compound	space group	theory	result
FrCuCm2S4	Cmcm, No. 63	HSE	calculated band gap 1.92 eV
Ag2Mn(BO3)2	R-3	HSE	sizes of the largest moments within atomic spheres (Mn) 2.69 μB
Au1 Ca2 Ga3	Fmmm, No. 69	r²SCAN	volume 21.6 Å³ per atom
Au2 Ga1 Sc1 Zn2	P-3m1, No. 164	r²SCAN	colour CIELAB (L*) 86; colour CIELAB (a*) -2; colour CIELAB (b*) 7; colour CIELAB (C*) 8